Hg3CdSe4 in Pmn21; r2SCAN+rVV10; elongation of the equilibrium crystal shape 1.41; Wulff shape flatness 1.12; Wulff area fraction of the main facet family 38 %; weighted surface energy of the Wulff shape 0.32 J m⁻²; ΔEf (5 nm particle) -0.271 eV/atom; Wulff shape sphericity Ψ 0.92
nickel(II) selenide in R3m, (11-20) facet; DFT-r2SCAN; surface energy 0.57 J m⁻²
Mg2MnN2 in Ibam, (011) surface; r2SCAN+rVV10 (remark: may be polar); surface energy 1.80 J m⁻²
MgAl2SiP4 in Pmn21, (010) facet, against: water; band alignment (HSE06, as a correction to r2SCAN+rVV10) (remark: about 0.3 eV more on a face of like energy); HSE06 driving force for photocatalytic H₂ evolution at pH 7 0.47 eV
La2Pt5Bi3 in Ibam, (100) facet; DFT-r2SCAN; surface energy 0.64 J m⁻²
ZrCl2 in P63/mmc; r2SCAN+D4; magnetic moment per atom 0.00 μ_B/atom
CsPt5InTe2 in P4/mmm; DFT-r2SCAN; magnetic moment per atom 0.00 μ_B/atom
CsZr3N4 in P63/mmc; r2SCAN+rVV10; crystallographic density Dx 6.59 g/cm3; E_compound − E_competing phases 25 meV per atom; E_coh 6.36 eV/atom; N(EF) 0.19 per eV per atom
CsAlS2 in C2/c; DFT-r2SCAN; atomic volume 31.3 A^3/atom
Lu2Hf3 in Cmme; DFT-r2SCAN; crystallographic density Dx 11.55 g/cm3; E_compound − E_competing phases 63 meV per atom; E_coh 5.49 eV/atom; N(EF) 0.77 per eV per atom
V2Ag6C in P-3m1; DFT-r2SCAN; magnetic moment per atom 0.00 μ_B/atom
WTeSe in P31c, (10-11) facet; r2SCAN+rVV10 (remark: may be polar); surface energy 0.85 J m⁻²
TlIn7P8 in P3m1; r2SCAN+rVV10; magnetic moment per atom 0.00 μ_B/atom
corundum (aluminum oxide); r2SCAN+U; K0 256 GPa; vs lab value: bulk modulus = 254 GPa (corundum, adiabatic)
NaSc6RuI12 in P1; r2SCAN+rVV10; K0 20 GPa
α-zinc phosphide in P42/nmc, (101) facet; the study of adsorption in HSE06+D4 (starting from r2SCAN's structures); ΔE_ads(CO) at the HSE06-D4 level -0.33 eV
Ca4Ga2As2Te3 in R-3m; r2SCAN+rVV10; magnetic moment per atom 0.00 μ_B/atom
CsAg5Se3 in P42/mnm, H_{i} defect; the study of a defect (r2SCAN, against HSE06's band edges); E_form (mid-gap Fermi level, growth conditions favoring the defect) 0.82 eV
BaLa2O4 in Fd-3m, (100) facet; r2SCAN+rVV10; surface energy 0.97 J m⁻²
orthorhombic calcium silicon nitride; r2SCAN+rVV10; formation energy per atom -1.50 eV/atom
Mo13C10 in Imm2, no spin; DFT-r2SCAN; crystallographic density Dx 8.90 g/cm3; E_coh 6.51 eV/atom; N(EF) 0.356 per eV per atom
Ag8Te in P4/nmm; r2SCAN+rVV10; formation energy per atom 0.02 eV/atom
Fe7Ni2 in P-3m1; DFT-r2SCAN; magnetic moment per atom 2.37 μ_B/atom
La12Nb4O27Se in P1; DFT-r2SCAN; shear modulus 54 GPa; E 137 GPa
Cu3OCl in Cmme; r2SCAN+D4; shear modulus 6 GPa; E 17 GPa
Ho2AlGe2 in Immm, (011) facet; DFT-r2SCAN; surface energy 1.09 J m⁻²
K2NiF4-type Ba2ZrO4; r2SCAN for the defects, against the other code's G0W0 band edges; p-type pinning energy E_pin(p) − E_VBM(G₀W₀) 1.26 eV; E_CBM(G0W0) − EF at the n-type doping limit -0.26 eV
Ba3P6O6N8 in P-3; DFT-HSE06; calculated minimum vertical gap between the valence and conduction bands 6.19 eV
InIr3Te2S3 in P212121; DFT-HSE06; calculated Eg 0.49 eV
BaO in P-6m2; DFT-r2SCAN; magnetic moment per atom 0.00 μ_B/atom
Ni3InC in Cmcm; DFT-r2SCAN; shear modulus 61 GPa; E 161 GPa
MgPtO2(OH)2 in P42/m; DFT-HSE06; calculated minimum vertical gap between the valence and conduction bands 2.71 eV